First-principles data

According to DFT-PBEsol, a neutral Ir vacancy in Nb3Ru7Ir2 (space group P-4m2) (48-atom cell) (remark: doubtful: the average over energy may be far from the value at the Fermi level itself, and can even change the other way) has a N(E) within ~0.4 eV of E$_{F}$ of 0.989 states/eV per atom.

At the optPBE-vdW level, a substitutional Ru impurity at the Ir site in TiIrPdCu (space group F$\bar{4}$3m) (1 in 8) shows a N(E) within ~0.4 eV of E$_{F}$ of 0.353 states/eV per atom.

At the DFT-PBEsol level, Ni substituting for Cu in LuFe4Cu3O12 (space group Im-3) (1 in 6) shows a N(E) within ~0.4 eV of E$_{F}$ of 0.643 states/eV per atom, a spin polarization near the Fermi level of -37.09 %, a net μ$_{spin}$ per cell of 11.14 μB and a largest local spin magnetic moment μ$_{spin}$ of 1.242 μB.

At the DFT-HSE06 level, a neutral Y interstitial in Y$_{3}$RhGa$_{3}$Si$_{2}$ (space group P31m) (27-atom cell) shows a N(E) within ~0.4 eV of E$_{F}$ of 0.287 states/eV per atom.

According to DFT-r2SCAN, a substitutional Re impurity at the Si site in tetragonal YSi$_{2}$ (1 in 20) has a N(E) within ~0.4 eV of E$_{F}$ of 0.427 states/eV per atom.

According to DFT (LDA), a neutral Al-on-Ir antisite defect in IrAgCu$_{2}$Al$_{4}$ (space group P3m1) (32-atom cell) has a N(E) within ~0.4 eV of E$_{F}$ of 0.259 states/eV per atom.

According to DFT-HSE06, Ti3Al (space group I4/mmm) has a N(E) within ~0.4 eV of E$_{F}$ of 0.664 states/eV per atom.

According to r²SCAN+rVV10, Co$_{2}$AgAl$_{2}$ (space group R3m) has a N(E) within ~0.4 eV of E$_{F}$ of 0.542 states/eV per atom, a spin polarization near the Fermi level of -38.43 % and a largest local spin magnetic moment μ$_{spin}$ of 1.639 μB.